Computed values

Compound, Space group, System, Theory, Result
ScZrSnC, P-6m2, -, r2SCAN+D3(BJ)-ATM, N(E) within ~0.2 eV of EF 0.328 states/eV per atom
tetragonal CaY2As2, P4/mbm, "(100) face, 11.6 Å slab", sX-LDA, computed band gap Eg 0.0 eV